transition state of the gas-phase abstraction Ru(dmbd)(CO)3 + Br → Ru(CH3C(CH2)C(CH2)CH2)(CO)3 + HBr, doublet path; dmbd: 2,3-dimethylbutadiene; ωB97X-D3(BJ); C-H distance (breaking bond): 1.49 Å; C-H Mayer bond order (breaking bond): 0.37; Br-H distance (forming bond): 1.58 Å; Br-H Mayer bond order (forming bond): 0.66
the transition state of the gas-phase abstraction Cu(P(CH3)3)(acac) + Cl → Cu(CH3C(O)CHC(CH2)O)(P(CH3)3) + HCl, doublet path; acac: acetylacetonate; ωB97X-D3(BJ); C-H distance (breaking bond): 1.31 Å; C-H Mayer bond order (breaking bond): 0.51; Cl-H distance (forming bond): 1.53 Å; Cl-H Mayer bond order (forming bond): 0.52
reactant complex of the gas-phase abstraction by CH₃ from Hf(N(CH₃)₂)4, giving Hf(CH₃NCH₂)(N(CH₃)₂)3 and CH₄, spin doublet; ωB97X-D3(BJ); C-H distance (bond that the reaction breaks): 1.11 Å; C-H Mayer bond order (bond that the reaction breaks): 0.93; C-H distance (bond that the reaction forms): 2.64 Å; C-H Mayer bond order (bond that the reaction forms): 0.03
the transition state of the gas-phase abstraction Al(CH3CH(CH3)O)(CH3)2 + O → Al(CH3CH(CH3)O)(CH2)(CH3) + OH, triplet path; ωB97X-D3(BJ); C-H distance (breaking bond): 1.29 Å; C-H Mayer bond order (breaking bond): 0.53; O-H distance (forming bond): 1.21 Å; O-H Mayer bond order (forming bond): 0.43
the reactant complex of the gas-phase abstraction Ta(N(CH3)2)5 + OH → Ta(CH3NCH2)(N(CH3)2)4 + H2O, doublet; ωB97X-D3(BJ); C-H distance (bond that the reaction breaks): 1.10 Å; C-H Mayer bond order (bond that the reaction breaks): 0.94; O-H distance (bond that the reaction forms): 2.24 Å; O-H Mayer bond order (bond that the reaction forms): 0.00
gas-phase abstraction Al(CH3CH(CH3)O)(CH3)2 + F → Al(CH3CH(CH3)O)(CH2)(CH3) + HF; ωB97X-D3(BJ); C-H distance (reacting bond in the first reactant): 1.10 Å; C-H Mayer bond order (reacting bond in the first reactant): 0.93; Hirshfeld charge on the Al in the first reactant: 0.61 e; Hirshfeld charge on the C at the reaction site in the first reactant: -0.31 e
Si(OCH₂)(OCH₃)₃ + HF abstraction channel of the gas-phase F + Si(OCH₃)₄ reaction; ωB97X-D3(BJ); C-H distance (reacting bond in the first reactant): 1.10 Å; C-H Mayer bond order (reacting bond in the first reactant): 0.97; Hirshfeld charge on the C at the reaction site in the first reactant: -0.02 e
gas-phase reaction Zr(N(CH₃)₂)4 + CH₃ → Zr(CH₃NCH₂)(N(CH₃)₂)3 + CH₄; ωB97X-D3(BJ); C-H distance (reacting bond in the first reactant): 1.10 Å; C-H Mayer bond order (reacting bond in the first reactant): 0.95; Hirshfeld charge on the Zr in the first reactant: 0.67 e; Hirshfeld charge on the C at the reaction site in the first reactant: -0.07 e
gas-phase oxidative addition Ru(cymene) + CH4 → RuH(cymene)(CH3), cymene: p-cymene; ωB97X-D3(BJ); C-H distance (broken bond, in the product): 2.39 Å; C-H Mayer bond order (broken bond, in the product): 0.05; Ru-C distance (new bond in the product): 2.06 Å; Ru-C Mayer bond order (new bond in the product): 0.98; Ru-H distance (new bond in the product): 1.61 Å; Ru-H Mayer bond order (new bond in the product): 0.90
Ga(CH₂)(CH₃)₂ + CHF₃ abstraction channel of the gas-phase Ga(CH₃)₃ + CF₃ reaction; ωB97X-D3(BJ); C-H distance (reacting bond in the first reactant): 1.10 Å; C-H Mayer bond order (reacting bond in the first reactant): 0.95; Hirshfeld charge on the Ga in the first reactant: 0.52 e; Hirshfeld charge on the C at the reaction site in the first reactant: -0.29 e
transition state of the gas-phase oxidative addition Rh(C2H4)2(acac) + CH4 → RhH(C2H4)2(acac)(CH3), singlet path; acac: acetylacetonate; ωB97X-D3(BJ); C-H distance (breaking bond): 1.57 Å; C-H Mayer bond order (breaking bond): 0.34; Rh-C distance (forming bond): 2.13 Å; Rh-C Mayer bond order (forming bond): 0.71; Rh-H distance (forming bond): 1.55 Å; Rh-H Mayer bond order (forming bond): 0.64
the gas-phase abstraction Ru(acac)3 + CH3 → Ru(CH3C(O)CHC(CH2)O)(acac)2 + CH4, acac: acetylacetonate; ωB97X-D3(BJ); C-H distance (reacting bond in the first reactant): 1.10 Å; C-H Mayer bond order (reacting bond in the first reactant): 0.96; Hirshfeld charge on the Ru in the first reactant: 0.57 e; Hirshfeld charge on the C at the reaction site in the first reactant: -0.11 e
the gas-phase abstraction Al(N(CH3)2)3 + CH3 → Al(CH3NCH2)(N(CH3)2)2 + CH4; ωB97X-D3(BJ); C-H distance (reacting bond in the first reactant): 1.11 Å; C-H Mayer bond order (reacting bond in the first reactant): 0.95; Hirshfeld charge on the Al in the first reactant: 0.58 e; Hirshfeld charge on the C at the reaction site in the first reactant: -0.07 e
reactant complex of the gas-phase abstraction Rh(EtCp)(chd) + CH3 → Rh(cyclo[CH2CHCHCHCHCH])(EtCp) + CH4, doublet; chd: 1,3-cyclohexadiene; ωB97X-D3(BJ); C-H distance (bond that the reaction breaks): 1.11 Å; C-H Mayer bond order (bond that the reaction breaks): 0.93; C-H distance (bond that the reaction forms): 2.94 Å; C-H Mayer bond order (bond that the reaction forms): 0.00
transition state of the gas-phase abstraction Rh(EtCp)(chd) + OH → Rh(cyclo[CH2CHCHCHCHCH])(EtCp) + H2O, doublet path; chd: 1,3-cyclohexadiene; ωB97X-D3(BJ); C-H distance (breaking bond): 1.37 Å; C-H Mayer bond order (breaking bond): 0.51; O-H distance (forming bond): 1.23 Å; O-H Mayer bond order (forming bond): 0.45
reactant complex of the gas-phase abstraction Ru(C2H5)Cp(CO)2 + O → Ru(C2H4)Cp(CO)2 + OH, in the S = 1 spin state; ωB97X-D3(BJ); C-H distance (bond that the reaction breaks): 1.10 Å; C-H Mayer bond order (bond that the reaction breaks): 0.97; O-H distance (bond that the reaction forms): 5.28 Å; O-H Mayer bond order (bond that the reaction forms): 0.00